Calculated properties

crystal; case; theory; distance between P and its nearest neighbor O in the +4 charge state [Å]; distance of the P atom from the lattice site, charge +4 [Å]; distance between P and its nearest neighbor O in the +2 charge state [Å]; distance of the P atom from the lattice site, charge +2 [Å]; distance between P and its nearest neighbor O in the 0 charge state [Å]; distance of the P atom from the lattice site, charge 0 [Å]
ferroelectric lithium niobate; point defect P_Nb; r²SCAN; 1.52; 0.67; 1.52; 0.68; 1.53; 0.49